crystal & space group & case & method & remark & work function [eV] \\
\hline
La2AuGe (lanthanum gold germanide) & - & (110)-oriented slab, approximately 10 Å thick, indexed in the ordered unit cell, with Ce on the outermost La sites & GGA-PBEsol & - & 2.95 \\
In3Ga2Te5 (indium gallium telluride) & I4/mmm, #139 & (001) surface, film thickness 15.0 Å & HSE12 & - & 4.65 \\
ZrTaC2 & Pmmn & (010) surface, 4.6 Å film & mBEEF & - & 3.11 \\
NiSnBi intermetallic & - & (11-20)-oriented slab, approximately 8 Å thick, indexed in the ordered unit cell, with Pb on the outermost Sn sites & optPBE-vdW & - & 4.29 \\
Mg2Ir3Sb & - & (10-10) film, about 8 Å thick (on the ordered crystal's own axes), with Cd for the outermost Mg & DFT-LDA & - & 4.91 \\
TiRu6Si5 & Cmmm & (010) surface, 18.7 Å film & vdW-DF3-opt1 & - & 5.13 \\
Ir2CuO6 (iridium copper oxide) & P4_2/mnm, #136 & (100) surface, film thickness 8.9 Å & SOGGA & - & 6.48 \\
CaPtAl intermetallic & - & (100)-oriented slab, ≈7 Å thick, Al → Sn substitution at the outermost Al sites & DFT-LDA & - & 4.18 \\
RuFeIr3 intermetallic & - & (001)-oriented slab, approximately 10 Å thick, indexed in the ordered unit cell, with Pt on the outermost Ir sites & r2SCAN meta-GGA & doubtful & 5.20 \\
WRu2Zn & P4/mmm & (110) surface, 8.6 Å film & optB88-vdW & - & 5.12 \\
Pd8AuIn2 intermetallic & C2/m, #12 & (100) surface, film thickness 13.4 Å & SG4 & - & 4.35 \\
La4Pd2Sn5 intermetallic & C2/m, #12 & (110) surface, film thickness 8.6 Å & SOGGA & - & 3.75 \\
RhCo4 intermetallic & R-3m, #166 & (10-11) surface, film thickness 6.6 Å & r2SCAN meta-GGA & - & 4.52 \\
ZrCu2In & Fm-3m & (110) surface, 9.0 Å film & SG4 & - & 4.38 \\
TaAu5 intermetallic & P-62m, #189 & (10-10) surface, film thickness 12.8 Å & GGA-PBEsol & - & 5.27 \\
Ag2Pd3Sn & C2/m & (010) surface, 6.2 Å film & GGA-PBEsol & - & 4.60 \\
V11Ir intermetallic & Immm, #71 & (001) surface, film thickness 12.5 Å & r2SCAN+SOC & - & 4.83 \\
AgSn2Bi & P21/m & (001) surface, 11.1 Å film & r2SCAN meta-GGA & - & 4.13 \\
Ni4S (nickel sulfide) & P-42_1c, #114 & (001) surface, film thickness 10.0 Å & GGA-PBEsol & - & 4.56 \\
HfRuFeGa intermetallic & F-43m, #216 & (110) surface, film thickness 4.3 Å & GGA-PBEsol & - & 4.15 \\
In6Al7 intermetallic & R-3m, #166 & (10-11) surface, film thickness 14.3 Å & mBEEF & - & 4.28 \\
Mg3ZnAl intermetallic & C2/m, #12 & (110) surface, film thickness 12.5 Å & GGA-PBEsol & - & 3.77 \\
NO2Zr5 & - & (110)-oriented slab, around 10 Å in thickness, indices relative to the ordered structure's axes & GGA-PBEsol & - & 3.16 \\
Ti6C5 & C2/m & (110) surface, 13.1 Å film & GGA-PBEsol & - & 2.75 \\
Ti2RuCoSi2 (titanium ruthenium cobalt silicide) & Pmn2_1, #31 & (100) surface, film thickness 7.6 Å & GGA-PBEsol & - & 4.52 \\
TaAl intermetallic & I4_1/amd, #141 & (110) surface, film thickness 11.1 Å & HSE06 hybrid DFT & - & 4.04 \\
Nb2WMo intermetallic & - & (110)-oriented slab, ~9 Å thick & MS0 & - & 4.52 \\
WRh4Pt4 & I4/mmm & (110) surface, 11.5 Å film & GGA-PBEsol & - & 5.21 \\
MnRhCoSi (manganese rhodium cobalt silicide) & F-43m, #216 & (110) surface, film thickness 6.1 Å & r2SCAN meta-GGA & - & 4.58 \\
Co2Al3 intermetallic & R-3m, #166 & (10-11) surface, film thickness 9.4 Å & r2SCAN meta-GGA & - & 4.25 \\
FeIr2Rh intermetallic & - & (100)-oriented slab, ~8 Å thick ({110} of the parent tetragonal lattice), outermost Fe replaced by Co & HSE06 hybrid DFT & doubtful & 4.93 \\
V3W5 intermetallic & P4/mmm, #123 & (110) surface, film thickness 4.4 Å & GGA-PBEsol & - & 4.76 \\